[SevenNet-l3i5 (machine-learned potential)] Zr2Hf2H7O (Pm), 2 + 2 superlattice: bulk modulus = 175 GPa
[PET-MAD-S 1.6 (machine-learned potential)] TaNbC2 (P321): volume = 12.2 Å³/atom
[rVV10] Bi2Au2PNCl2 (R3m), 1 + 1 superlattice: volume = 24.9 Å³/atom
[PET-OMat-S (machine-learned potential)] TiCuNiAl (P4mm): formation energy = -0.36 eV/atom
[DFT-LDA] Cd2ZnMgTe4 (P-4m2), 1 + 1 superlattice: hole mass (harmonic mean over directions) = 0.201 m_e
[rev-vdW-DF2] WSe2, two-dimensional (2D) nanosheet, two layers, turned 180°, Se over a hollow: electron affinity = 3.84 eV
[GGA-PBE] Co2Rh2Ru2TiTa (Pmmm), 2 + 2 superlattice: formation energy = -0.33 eV/atom
[GGA-PBE] W6MoTa (R-3m), 2 + 2 superlattice: volume = 16.3 Å³/atom
[PBE+D3(BJ)] BiInPBr, two-dimensional (2D) nanosheet, two layers, turned 180°, Bi over P (remark: doubtful): work function = 4.97 eV
[GGA-PBE] Zr2SrBaO6 (P4/mmm): mean electron effective mass = 0.50 m_e
[GGA-PBEsol] GaAlN2 (Pmc21): mean electron effective mass = 0.25 m_e
[DFT-LDA] AlInCdS4, two-dimensional (2D) nanosheet, two layers, parallel, S over S (remark: doubtful): electron affinity = 4.41 eV
[PET-OMat-S (machine-learned potential)] half-Heusler BiPtLa: formation energy = -1.02 eV/atom
[GGA-PBE] Cu2AgNi (P4/mmm): calculated band gap = 0.00 eV
[GGA-PBEsol] SbAlNAs (P3m1): volume = 20.1 Å³/atom
[r2SCAN meta-GGA] MoGeSi (Cmmm): density of states within about 0.4 eV of the Fermi level = 0.141 states/eV per atom
[HSE06 hybrid DFT] antifluorite Mg2Si: calculated band gap = 0.59 eV; vs experiment: band gap 0.78 eV (0 K)
[GGA-PBEsol] TaNbCN (P3), 2 + 2 superlattice: density of states within about 0.4 eV of the Fermi level = 0.326 states/eV per atom
[r2SCAN meta-GGA] MoZr2HfN4 (Cm): formation energy = -1.32 eV/atom
[SCAN] Mn6ZnHgCN (P4mm), 1 + 1 superlattice: net magnetic moment = 1.98 μB/atom
[GGA-PBE] Ni2GeSi (P21): density = 7.275 g/cm³, mean distance to the nearest neighbour = 2.376 Å, lattice constant a = 4.652 Å, lattice constant b = 4.554 Å, lattice constant c = 4.702 Å, β of the conventional cell = 91.97 °
[SevenNet-l3i5 (machine-learned potential)] Mg2LiAu (R-3m), 2 + 2 superlattice: volume = 18.7 Å³/atom
[r2SCAN+D3(BJ)] HfTiSe2TeS (P3m1), 2 + 2 superlattice: density = 6.266 g/cm³, mean distance to the nearest neighbour = 2.598 Å, lattice constant a = 3.662 Å, lattice constant c = 24.82 Å, mean distance from Te to its 3 nearest neighbours = 2.821 Å, mean distance from S to its 3 nearest neighbours = 2.494 Å
[GGA-PBE] SiGe (Pmma), 2 + 2 superlattice: volume = 21.9 Å³/atom